formula	space group	method	plasma frequency [eV]	rms Fermi velocity [×10⁵ m/s]	resistivity times mean free path [×10⁻¹⁶ Ω m²]	lowest plasma frequency [eV]	highest plasma frequency [eV]	resistivity times mean free path along best axis [×10⁻¹⁶ Ω m²]
ZrPdAl5	P4/mmm	r²SCAN	4.74	6.19	15.4	3.18	5.36	12.5